Ta4NpO12 (I4/mmm) by r²SCAN -> electron density of states mass 14 m_e, effective density of conduction states at 300 K 1.4e+21 per cm³, distance to the next conduction band of its spin 0.00 eV, distance to the conduction bottom of the other spin 0.46 eV, hole mass 37 m_e, hole density of states mass 20 m_e
Cu4CoBr6F (Cm) by r2SCAN+U -> plasma frequency 0.67 eV, rms Fermi velocity 0.74 ×10⁵ m/s, resistivity times mean free path 90.0 ×10⁻¹⁶ Ω m², lowest plasma frequency 0.63 eV, highest plasma frequency 0.72 eV, resistivity times mean free path along best axis 79.2 ×10⁻¹⁶ Ω m²
IrUB3 (P63/mmc) by r²SCAN -> mean Bader charge (U) 1.82 e, mean Bader charge (Ir) -0.48 e, mean Bader charge (B) -0.45 e
Ga3RhLa3Si2 (P-62m) by r²SCAN -> nearest neighbours (Rh–Ga) 2.73 Å, nearest neighbours (Ga–Si) 2.87 Å, nearest neighbours (La–Rh) 2.94 Å